Simulation summary

With r2SCAN, we obtain for cubic Laves phase DyMn2 a Drude plasma energy ħΩ_p of 1.37 eV, a Fermi velocity v_F (rms) of 1.61 ×10⁵ m/s and a figure of merit ρ_0λ of 45.3 ×10⁻¹⁶ Ω m².
Calculations on LiSc(IO3)4 (space group P-1, no. 2) with r2SCAN+rVV10 yield a hole DOS effective mass of 5.1 m_e, an effective valence band density of states (300 K) of 2.9e+20 cm^-3 and an energy separation ΔE to the next valence band of 0.16 eV.
Calculations on Cs2NdInCl6 (space group P21/c) with r2SCAN+rVV10 yield a cell volume per atom of 35.5 Å^3/atom.
Calculations on Ir (space group P6_3/mmc, no. 194) with r2SCAN yield an E_f of 0.04 eV/atom.
Calculations on La2Pd9Bi (space group P4/mmm) with r2SCAN yield an imaginary part of the interband dielectric function at 3 eV of 17 and an imaginary part of the interband dielectric function at 5 eV of 9.9.
With r2SCAN, we obtain for HoCu4Al8 (space group I4/mmm, no. 139) a Ho 5d partial density of states at the Fermi level per eV per Ho atom of 0.56, a Cu 3d partial density of states at the Fermi level per eV per Cu atom of 0.069 and an Al 3p partial density of states at the Fermi level per eV per Al atom of 0.18.
Calculations on V2FePtN (space group P4/mmm, no. 123) with r2SCAN yield a logarithmic volume derivative of the magnetic moment of 2.39 and a bulk modulus of elasticity of 207 GPa.
With r2SCAN, we obtain for Sc2Zr4Sn3N3 (space group C2/c, no. 15) a DOS at the Fermi level (SOC included) of 0.41 per eV per atom.